Simulation summary

Calculations on a film of Fm3̄m Pt (100) on Fm3̄m MgO (100) with r2SCAN+rVV10 (remark: this method failed a lab check: work of separation) yield an ideal work of separation of 1.09 J m⁻².

Calculations on Fm-3m SrO(100) on P63/mmc GaS(0001) with r2SCAN+rVV10 yield an ideal work of separation of 0.315 J m⁻², a shortest interatomic distance across the interface of 3.30 Å and an interface dipole of -0.359 eV.

Calculations on Pm-3m BaZrO3(100) on P63/mmc InGaO3(11-20) with r2SCAN+rVV10 yield an ideal work of separation of 1.90 J m⁻², a shortest interatomic distance across the interface of 2.08 Å and an interface dipole of -2.97 eV.

Calculations on a film of F4̄3m LiAlGe (110) on Ia3̄ La₂O₃ (110) with r2SCAN+rVV10 yield an ideal work of separation of 1.51 J m⁻², a shortest interatomic distance across the interface of 1.76 Å and an interface dipole of 3.12 eV.

Calculations on a film of F4̄3m SiGe (110) on Pa3̄ FeS₂ (100) with r2SCAN+rVV10 yield an ideal work of separation of 1.48 J m⁻², a shortest interatomic distance across the interface of 2.22 Å and an interface dipole of 0.294 eV.

With r2SCAN+rVV10, we obtain for a film of Amm2 BaTiO₃ (010) on F4̄3m InP (110) an ideal work of separation of 1.14 J m⁻², a shortest interatomic distance across the interface of 2.21 Å and an interface dipole of -1.87 eV.

With r2SCAN+rVV10, we obtain for a film of Fm3̄m NaF (100) on Fm3̄m Ar (100) an ideal work of separation of 0.0854 J m⁻², a shortest interatomic distance across the interface of 3.38 Å and an interface dipole of 0.0967 eV.

Calculations on a film of R3̄m RbLuSe₂ (101̄1) on P6₃mc ZnO (101̄0) with r2SCAN+rVV10 yield an ideal work of separation of 0.602 J m⁻², a shortest interatomic distance across the interface of 2.24 Å and an interface dipole of -1.55 eV.

Calculations on a film of P6₃/mmc Mg (0001) on P3̄m1 NiTe₂ (0001) with r2SCAN+rVV10 yield an ideal work of separation of 1.09 J m⁻², a shortest interatomic distance across the interface of 2.81 Å and a ΔΦ (Mg relative to NiTe₂) of -0.798 eV.

With r2SCAN+rVV10, we obtain for a film of Fm3̄m Al (110) on Pnma YFeO₃ (001) (remark: this method failed a lab check: work of separation) an ideal work of separation of 2.01 J m⁻².

Calculations on Fm-3m Ir(100) on Fm-3m NaBr(100) with r2SCAN+rVV10 (remark: this method failed a lab check: work of separation) yield an ideal work of separation of 0.655 J m⁻².

With r2SCAN+rVV10, we obtain for a film of P3̄m1 MgCl₂ (0001) on Immm Rb₂PtS₂ (011) an ideal work of separation of 0.219 J m⁻², a shortest interatomic distance across the interface of 3.42 Å and an interface dipole of 0.0112 eV.

With r2SCAN+rVV10, we obtain for P63mc GaN(0001)B on R3m MoS2(0001), fit 2 an ideal work of separation of 0.661 J m⁻², a shortest interatomic distance across the interface of 2.33 Å and an interface dipole of 0.219 eV.

With r2SCAN+rVV10, we obtain for a film of Fm3̄m Pt (111) on Fm3̄m RbI (110), fit 4 (remark: this method failed a lab check: work of separation) an ideal work of separation of 0.704 J m⁻².

With r2SCAN+rVV10, we obtain for P42/mnm SnO2(100) on C2/c Nb2O5(100), fit 3 an ideal work of separation of 1.64 J m⁻², a shortest interatomic distance across the interface of 1.90 Å and an interface dipole of -0.0820 eV.

Calculations on TiN (001)/Zr-terminated orthorhombic perovskite-structured CaZrO₃ (010) with r2SCAN+rVV10 (remark: this method failed a lab check: a work of adhesion's change between two substrates) yield an ideal work of separation of 2.06 J m⁻² and a min(W_sep, 2γ_metal) of 2.06 J m⁻².